Computed values

We ran GGA-PBEsol on a neutral missing Be atom (v_Be) in BeS2Se2Zn3 [Cmm2] (32-site supercell) (remark: doubtful: the moment doesn't fit the electron count, so bands are partly filled on this k-mesh) and found that its total spin magnetic moment of the cell is 0.689 Bohr magnetons and its maximum site-projected spin moment is 0.100 Bohr magnetons.
We ran GGA-PBEsol on a neutral missing P atom (v_P) (site 3 of 3) in Al2B2P3Sb [R3m] (32-site supercell) (remark: doubtful: the moment doesn't fit the electron count, so bands are partly filled on this k-mesh) and found that its total spin magnetic moment of the cell is 0.780 Bohr magnetons and its maximum site-projected spin moment is 0.242 Bohr magnetons.
When a Zn-for-Ge substitution (Zn_Ge) in Co2GeMg2 [C2/m] (sublattice concentration 1/6) is calculated with GGA-PBEsol (remark: doubtful), the total spin magnetic moment of the cell is 0.000 Bohr magnetons and the maximum site-projected spin moment is 0.000 Bohr magnetons.
When a N-for-O substitution (N_O) in AgAlO4Zn2 [I-42m] (sublattice concentration 1/20) is calculated with r2SCAN+D3(BJ)-ATM, the total spin magnetic moment of the cell is 1 Bohr magnetons and the maximum site-projected spin moment is 0.392 Bohr magnetons.
When a neutral missing Fe atom (v_Fe) in Fe2HfO9Sr3 [P-3m1] (45-site supercell) is calculated with r²SCAN, the total spin magnetic moment of the cell is 16 Bohr magnetons and the maximum site-projected spin moment is 2.773 Bohr magnetons.
When a Ti-for-W substitution (Ti_W) in 2H-Te2W (12.5% Ti substitution) is calculated with rVV10 (remark: doubtful: the cell isn't fully relaxed), the total spin magnetic moment of the cell is 0.724 Bohr magnetons and the maximum site-projected spin moment is 0.124 Bohr magnetons.
We ran GGA-PBEsol on a neutral Li-on-Zn antisite in LiZn2GaO4 [I-42m] (32-atom cell) (remark: doubtful: the moment doesn't fit the electron count, so bands are partly filled on this k-mesh) and found that its total spin magnetic moment of the cell is 0.502 Bohr magnetons and its maximum site-projected spin moment is 0.050 Bohr magnetons.
We ran optB88-vdW on a Pb-for-Bi substitution (Pb_Bi) in BiKO2 [C2/c] (sublattice concentration 1/8) and found that its total spin magnetic moment of the cell is 1 Bohr magnetons and its maximum site-projected spin moment is 0.189 Bohr magnetons.